DFT results

DFT (PBEsol) predicts that SrLiAs in P6̄m2 (remark: doubtful) has an εs of 21.4.
r2SCAN-L predicts that GaAg₃Sr in I4mm has a formation enthalpy of -0.22 eV atom⁻¹.
r2SCAN meta-GGA gives Al₃Zn₃Cu₃NiCo₂ in Cmm2 a V/N of 12.2 Å³ per atom.
M06-SX predicts that Al₂GaY₃N₆ in P3m1 has a theoretical bandgap of 3.14 eV.